Computed values

WC predicts that the (1 1 0) surface plane of MgZrPdZn in F-43m, cubic (13.7 Å thick film) has a work function of 3.44 eV.
HSE06 gives the (1 0 0) surface plane of CdZn2SeTe2 in I-4m2, tetragonal (4.3 Å thick film) a surface energy of 0.20 J/m2.
r²SCAN predicts that the (11-20) surface of CoPdNi2 in P3m1 (5.1 Å film) has a density of states within about 0.2 eV of the Fermi level of 0.935 states/eV per atom, a spin polarisation near the Fermi level of -59.62 % and a largest spin moment on one atom of 2.220 μB.
r²SCAN gives a neutral H interstitial in MoCr4Pt in F-43m (24-atom cell, from the pure elements) a defect formation energy of 0.40 eV.
OFR2 gives the (0 1 0) surface plane of Mg2Zn3S4Se in Cm, monoclinic (5.9 Å thick film) an electron affinity of 3.20 eV.
r²SCAN predicts that the (11-20) surface plane of InGa3P3As in R3m, rhombohedral (4.0 Å thick film) has a surface energy of 0.56 J/m2.
r2SCAN+rVV10 predicts that the (0 1 0) surface plane of WMo2Ge6 in Fmmm, orthorhombic (8.2 Å thick film) (remark: doubtful: it includes the strain energy of another functional's geometry) has a surface energy of 1.81 J/m2.
RS-DDH+SOC predicts that a neutral selenium vacancy (4-fold site) in KHSe3 in P-1, triclinic (periodic cell with 30 atoms) has a calculated widest gap near the Fermi level of 1.777 eV and a calculated gap between filled and empty levels of 1.777 eV.